First-principles data

[B3LYP-D4/C-PCM] transition state in the aqueous cleavage of the W-N bond of WO2(OH)-NHWO2OH (a cluster model of the oxidised surface of a nitride of W) by water, 3 further explicit waters, in pure water, hydrolysis; at this point: W-N breaks: internuclear distance of the scissile W–N bond to the leaving group = 3.584 angstrom, magnitude of the imaginary frequency ν‡ = 36 cm^-1
[ωB97X-V] transition state of the gas-phase ligand exchange W((CH3)3CN)2(N(CH3)2)2 + AlH3 → WH((CH3)3CN)2(N(CH3)2) + AlH2(N(CH3)2), step 2 of the 2-step singlet mechanism: tungsten–nitrogen distance for the bond that the reaction cleaves = 2.26 angstrom, Mayer bond order (MBO) of the W–N bond cleaved during the reaction = 0.46, aluminum–hydrogen distance for the bond that the reaction cleaves = 2.09 angstrom, Mayer bond order (MBO) of the Al–H bond cleaved during the reaction = 0.20, W–H distance (bond formed in the reaction) = 1.82 angstrom, Mayer bond order for the tungsten–hydrogen bond established in the course of the reaction = 0.77